crystal & space group & system & method & remark & result \\
\hline
TiVSi2 & Immm, orthorhombic & - & r²SCAN & - & calculated band gap 0.00 eV \\
scandium aluminate(11-20) slab & R-3, rhombohedral & 10.2 Å thick layer & PBE & - & mean distance to the nearest neighbour 1.907 Å; distance between the film's outermost nuclei 9.382 Å; shortest distance between two atoms 1.802 Å \\
ellisite (Tl3AsS3) & R3m, rhombohedral & - & HSE06@PBE & - & calculated band gap 1.79 eV \\
TiIrO4 & Cmmm & (100) surface, 6.4 Å film & PBE & - & work function 5.58 eV \\
ordered PbSe0.5Te0.5(11-20) slab & R-3m, rhombohedral & 6.6 Å thick layer & MACE-MPA-0 (machine-learned potential) & - & surface energy 0.39 J/m² \\
ordered ScTa0.5Nb0.5O4 & Immm, orthorhombic & - & PBEsol & - & calculated band gap 2.24 eV \\
ordered Sc0.125In0.125Al0.75N & Cm, monoclinic & - & PBEsol & - & calculated band gap 2.53 eV \\
GeSi4C(010) slab & Cm, monoclinic & 7.2 Å thick layer & PBE & - & ionization energy 4.91 eV \\
hexagonal cadmium telluride(11-20) slab & - & 11.6 Å thick layer & PBE & - & mean distance to the nearest neighbour 2.823 Å; distance between the film's outermost nuclei 9.729 Å; shortest distance between two atoms 2.784 Å \\
ordered Ge0.5Si0.5O2 & Cmmm, orthorhombic & point defect V(Si)^{0}, supercell size: 48 atoms, reference: pure elements & PBEsol & - & formation energy 14.49 eV \\
In2Ga3YN6 & P3m1, trigonal & point defect C(N) (site 1 of 6), x_C = 16.7% & B3LYP & - & calculated gap between filled and empty levels 0.000 eV \\
ordered Sn0.25Ge0.75S1.25Se0.75 & - & 2D form & revPBE & doubtful: it includes the strain energy of another functional's geometry & energy of mixing from Sn4S5Se3 and Ge4S5Se3 as such sheets 14.90 meV/atom \\
ZnGeS3 & - & 2D form & PBE+D3(BJ) & doubtful & work function 6.62 eV \\
Pt3Se2S4 & - & sheet & HSE06 & - & electron affinity 4.34 eV \\
thortveitite-type indium disilicate & - & point defect V(O)^{0} (site 2 of 3), supercell of 33 atoms & PBE & - & mean outward shift of the defect site's first shell of neighbours -0.336 Å; largest shift of a host atom 0.337 Å \\
rock salt lanthanum monotelluride(001) slab & Fm-3m, cubic & 6.4 Å thick layer & SevenNet-0 (machine-learned potential) & - & surface energy 0.21 J/m² \\
Rb3Bi(0001) slab & P6_3/mmc, hexagonal & 17.4 Å thick layer & PBE & doubtful & work function 2.18 eV \\
Fe6PtGe & P4/mmm & - & r²SCAN & - & magnetic moment 2.06 μB per atom \\
MoSeTe & P3m1, trigonal & - & HSE06 & - & calculated band gap 0.43 eV \\
ordered Ge0.5Sn0.25Si0.25O2 & P1, triclinic & - & PBEsol & - & formation energy -1.89 eV per atom \\
FeB-type manganese monoboride & Pnma, orthorhombic & - & LDA & - & density of states within about 0.2 eV of the Fermi level 0.396 states/eV per atom; spin polarisation near the Fermi level 19.84 %; largest spin moment on one atom 2.046 μB \\
ordered In0.75Ga0.25Se0.75S0.25 & P3m1, trigonal & point defect As(S), 1 out of 4 & PBE+D3(BJ) & doubtful: the moment doesn't fit the electron count, so bands are partly filled on this k-mesh & calculated gap between filled and empty levels 0.000 eV \\
Nb2Ti2C3N & I4/mmm, tetragonal & - & MACE-MPA-0 (machine-learned potential) & - & volume 10.6 Å³ per atom \\
niobium diselenide & P6_3/mmc, hexagonal & point defect Nb(i)^{0}, supercell of 36 atoms & vdW-DF-C09 & - & density of states within about 0.4 eV of the Fermi level 0.571 states/eV per atom \\
ordered Sn0.5Ge0.5Se0.5Te0.5 & Pm, monoclinic & - & rev-vdW-DF2 & - & calculated band gap 0.28 eV \\
fcc titanium(110) slab & - & 18.6 Å thick layer & PBEsol & - & density of states within about 0.2 eV of the Fermi level 1.635 states/eV per atom \\
Si2CGe & P3m1 & - & PBE & - & density of states within about 0.4 eV of the Fermi level 0.215 states/eV per atom \\
LiAlSi & P4/nmm & Cd substituting for Al, 6.25% Cd & PBEsol & - & density of states within about 0.4 eV of the Fermi level 0.194 states/eV per atom \\
ordered InTe0.25Se0.5S0.25 & P3m1, trigonal & point defect Sb(Se) (site 2 of 2), 1 out of 8 & PET-OMat-S+D3(BJ) (machine-learned potential) & - & substitution energy 1.66 eV \\
NbW2MoS8 & P3m1, trigonal & - & GFN1-xTB (tight binding) & - & density of states within about 0.4 eV of the Fermi level 0.249 states/eV per atom \\
InB2N3 & P3m1, trigonal & point defect Sn(In) (site 2 of 2), 1 out of 8 & revPBE+D3(BJ) & doubtful: it includes the strain energy of another functional's geometry & substitution energy 0.19 eV \\
ordered Cd0.5Zn2.5SO2 & P3m1, trigonal & - & LDA & - & calculated band gap 0.00 eV \\